formula & case & functional & remark & mean optical permittivity \\
\hline
m-HfO₂ (P21/c) with 12.5 cat.% Si filling consecutive cation layers one by one along the polar phase's a axis & supercell of Hf₂₈Si₄O₆₄, σ_ij = 0 for all components & HSE06 & not checked against measurements & 4.15 \\
P21/c ZrO₂ with 6.25% of the cations replaced by Dy, charge-balanced by O vacancies at 1.56% site concentration & σ = 0, single SQS configuration, Zr₃₀Dy₂O₆₃ & PBEsol & not checked against measurements & 5.20 \\
tetragonal (P42/nmc) phase of ZrO₂ doped with Zn on 3.12% of cation sites, with 1.56% of the O sites vacant for charge compensation & epitaxially strained to the (111) plane of the polar phase at +2% biaxial strain, in its own lowest-energy orientation, single Zr₃₁ZnO₆₃ SQS & LDA & not checked against measurements; the tetragonal cell is distorted, and is tetragonal only on average & 5.46 \\
Sc/Ta co-substituted HfO₂ (monoclinic, P21/c) with cation fractions of 12.5% and 12.5%, respectively & σ = 0, single SQS configuration, Hf₂₄Sc₄Ta₄O₆₄ & PBEsol & not checked against measurements & 5.10 \\
HfO₂, tetragonal, S.G. P42/nmc, N on 9.38% of anion sites, compensating O vacancies on 4.69% of O sites & supercell of Hf₃₂O₅₅N₆, σ_ij = 0 for all components & PBEsol & not checked against measurements; the tetragonal cell is distorted, and is tetragonal only on average; the cell is held, and may deform if free; the atoms moved further after the cell was relaxed, which leaves some stress & 5.47 \\
P42/nmc tetragonal HfO₂ containing 6.25% barium and 6.25% molybdenum on the metal sites & σ = 0, single SQS configuration, Hf₂₈Ba₂Mo₂O₆₄ & r2SCAN+rVV10 & not checked against measurements; the tetragonal cell is distorted, and is tetragonal only on average & 4.85 \\
tetragonal (P42/nmc) phase of Hf₀.₅Zr₀.₅O₂ doped with Ca on 3.12% of cation sites, with 1.56% of the O sites vacant for charge compensation & epitaxially strained to the (001) plane of the polar phase at 0% biaxial strain, in its own lowest-energy orientation, single Zr₁₆Hf₁₅CaO₆₃ SQS & PBEsol & not checked against measurements & 5.29 \\
tetragonal (P42/nmc) phase of Hf₀.₅Zr₀.₅O₂ doped with Fe on 12.5% of cation sites, with 3.12% of the O sites vacant for charge compensation & σ = 0, single SQS configuration, Hf₁₄Zr₁₄Fe₄O₆₂ & r2SCAN+rVV10 & not checked against measurements; the tetragonal cell is distorted, and is tetragonal only on average & 5.06 \\
Lu/Ta co-substituted Hf₀.₅Zr₀.₅O₂ (monoclinic, P21/c) with cation fractions of 12.5% and 12.5%, respectively & σ = 0, single SQS configuration, Hf₁₂Zr₁₂Lu₄Ta₄O₆₄ & r2SCAN+rVV10 & not checked against measurements & 4.78 \\
t-Hf₀.₅Zr₀.₅O₂ (space group P42/nmc) co-doped with 6.25% Al and 6.25% Gd on cation sites plus 3.12% compensating V_O per O site & σ = 0, single SQS configuration, Hf₁₄Zr₁₄Al₂Gd₂O₆₂ & PBEsol & not checked against measurements; the tetragonal cell is distorted, and is tetragonal only on average & 5.13 \\
t-Hf₀.₅Zr₀.₅O₂ (space group P42/nmc) co-doped with 6.25% Al and 6.25% Y on cation sites plus 3.12% compensating V_O per O site & σ = 0, single SQS configuration, Hf₁₄Zr₁₄Al₂Y₂O₆₂ & r²SCAN & not checked against measurements; the tetragonal cell is distorted, and is tetragonal only on average & 4.68 \\
tetragonal (P42/nmc) phase of HfO₂ doped with La on 6.25% of cation sites, with 1.56% of the O sites vacant for charge compensation & epitaxially strained to the (111) plane of the polar phase at -3% biaxial strain, in its own lowest-energy orientation, single Hf₃₀La₂O₆₃ SQS & PBEsol & not checked against measurements; the tetragonal cell is distorted, and is tetragonal only on average & 5.14 \\